DFT-r2SCAN gives the (101) surface of Co5Pt4Ni4 (I4/m) (10.2 Å film) a magnetic moment per atom of 1.1 μB per atom. DFT (LDA) gives a freestanding sheet of O3-CoO$_2$ (4L) a magnetic moment per atom of 0.3 μB per atom. PBEsol+SOC gives FeNi4 (I4/m) a magnetic moment per atom of 1.0 μB per atom. Measurements on Fe0.2Ni0.8 (alloy, Fm-3m) find a saturation moment per atom of 1.04 μB. LDA+U predicts that BaMnPF (P4/nmm) has a magnetic moment per atom of 1.2 μB per atom.